According to BEEF-vdW on rescaled rev-vdW-DF2 geometries, Pd_Si in TiSi₂(111) (C54 phase, Si termination, depth 3.1 Å) (indexed with a < b < c) (remark: the same calculation in rev-vdW-DF2 missed its lab check on pure metals; the clean surface is partly reconstructed) has a substitution energy (Pd taken from solid Pd, Si returned to solid Si) of 0.54 eV and a segregation energy (from the like site 4.4 Å deep, negative if this site is favored) of -0.29 eV. According to RPBE on rescaled rev-vdW-DF2 geometries, substitutional O at the Si site 5.0 Å below the Ni/Si-terminated NiSi(010) surface (indexed with b < a < c, O off-site after relaxation) (remark: the same calculation in rev-vdW-DF2 missed its lab check on pure metals) has a substitution energy (O taken from gaseous H2O minus H2, Si returned to solid Si) of 3.31 eV.